DFT results

formula & case & method & remark & C 1s binding energy minus that of C bonded to 2 H and C in gaseous C2H4 [eV] \\
\hline
dehydrated a-SiO2 surface carrying free OH groups (1.4 per nm²) alongside strained, exposed Si atoms & C atom (in C2H4; bonded to 2 H and C, and to O of the surface) of reacted C2H4 (inserted into a surface Si-O bond), adsorption density 0.69 nm⁻² & HSE06 ΔSCF on r2SCAN+rVV10 geometries & not checked against measurements; one small patch, and a learned potential made the glass; the surface is metastable, as it has a lower form; other products may be lower & 1.61 \\